Calculations on CdAlBiTe (space group R3m) (temperature: 600, bands: hse06, carriers: electrons, doping: 19) with strained cells' levels (r2SCAN, without spin-orbit coupling) yield a CBM deformation potential E_def of 6.2 eV.
With strained cells' levels (r2SCAN, without spin-orbit coupling), we obtain for CuZn2GaS4 (space group I-42m) a CBM deformation potential E_def of 7.0 eV.
With strained cells' levels (r2SCAN, without spin-orbit coupling), we obtain for ZnAlAsSe (space group R3m) a CBM deformation potential E_def of 5.2 eV.
Calculations on MgSnAsP (space group I212121) with strained cells' levels (r2SCAN, without spin-orbit coupling) yield a CBM deformation potential E_def of 4.4 eV.
With strained cells' levels (r2SCAN, without spin-orbit coupling), we obtain for Na3CuTe2 (space group Pnma) (temperature: 600, bands: hse06, carriers: electrons, doping: 19) a CBM deformation potential E_def of 1.7 eV.
With strained cells' levels (r2SCAN, without spin-orbit coupling), we obtain for Cu2ZrSe3 (space group C2/m) a CBM deformation potential E_def of 1.4 eV.
With strained cells' levels (r2SCAN, without spin-orbit coupling), we obtain for Ba4In2Te2Se5 (space group Imm2) (temperature: 600, bands: hse06, carriers: electrons, doping: 19) a CBM deformation potential E_def of 2.8 eV.
With strained cells' levels (r2SCAN, without spin-orbit coupling), we obtain for Rb2Te3 (space group Pnma) a CBM deformation potential E_def of 1.4 eV.
Calculations on Li5BiS4 (space group Immm) with strained cells' levels (r2SCAN, without spin-orbit coupling) yield a CBM deformation potential E_def of 3.7 eV.
With strained cells' levels (r2SCAN, without spin-orbit coupling), we obtain for Ce3Pt3Sb4 (space group I-43d) a CBM deformation potential E_def of 1.4 eV.
Calculations on Sr2BiScO6 (space group P21/c) with strained cells' levels (r2SCAN, without spin-orbit coupling) yield a CBM deformation potential E_def of 4.6 eV.
With strained cells' levels (r2SCAN, without spin-orbit coupling), we obtain for InSe3 (space group P1) a CBM deformation potential E_def of 1.2 eV.
Calculations on As2OSe2 (space group P-1) with strained cells' levels (r2SCAN, without spin-orbit coupling) yield a CBM deformation potential E_def of 2.0 eV.
Calculations on TlUO2(HSeO3)(SeO3) (space group P21/c) with strained cells' levels (r2SCAN, without spin-orbit coupling) yield a CBM deformation potential E_def of 0.8 eV.
Calculations on ordered In0.5Al0.5Sb (space group P-4m2) with strained cells' levels (r2SCAN, without spin-orbit coupling) yield a CBM deformation potential E_def of 7.3 eV.
With strained cells' levels (r2SCAN, without spin-orbit coupling), we obtain for ordered Hg0.5Zn0.5Te0.75Se0.25 (space group C2) a CBM deformation potential E_def of 6.0 eV.
Calculations on ReTeSe (space group F-43m) with strained cells' levels (r2SCAN, without spin-orbit coupling) yield a CBM deformation potential E_def of 1.7 eV.
Calculations on B2AsP (space group I-42d) with strained cells' levels (r2SCAN, without spin-orbit coupling) yield a CBM deformation potential E_def of 5.4 eV.
Calculations on ordered Mg0.4Cd0.6Te0.2S0.8 (space group I-4m2) with strained cells' levels (r2SCAN, without spin-orbit coupling) yield a CBM deformation potential E_def of 3.2 eV.
Calculations on thortveitite-type In2Ge2O7 (space group C2/m) with strained cells' levels (r2SCAN, without spin-orbit coupling) yield a CBM deformation potential E_def of 7.1 eV.
With strained cells' levels (r2SCAN, without spin-orbit coupling), we obtain for CuCdAlTe3 (space group Cm) a CBM deformation potential E_def of 5.4 eV.
Calculations on Mg2SeS (space group R-3m) (temperature: 600, bands: hse06, carriers: electrons, doping: 19) with strained cells' levels (r2SCAN, without spin-orbit coupling) yield a CBM deformation potential E_def of 1.3 eV.